DFT results

According to LAK on r2SCAN geometries, a Zn atom (bonded to 4 O; 3.81 Å from the defect) at an O vacancy holding one H (charge +1; as H on metal; the missing O was bonded to 1 In and 2 Ga; nearest metals Ga at 1.5 Å, Ga at 2.0 Å, In at 2.5 Å, In at 3.2 Å and Ga at 3.6 Å) in InGaZnO4 quenched into the amorphous state at 3 K ps⁻¹ (remark: such values missed their lab check; a learned potential made the glass; includes a lasting rearrangement of the glass; the sign means little, as η is near 1) has a ⁶⁷Zn quadrupole coupling C_Q (eQV_zz/h) of 22.5 MHz.